{"compound": "CH3O adsorbed on Mo(321) precovered with 3.0 (CH3)3CN per nm²", "system": "1.67 nm² cell", "method": "rev-vdW-DF2", "remark": "this method missed its lab check on clean surfaces; the layer has a lower arrangement that the search missed; the search may have missed a lower arrangement of the layer; the clean surface's cell may differ in width", "change in adsorption energy from the clean surface (positive if weaker) [eV]": 0.19}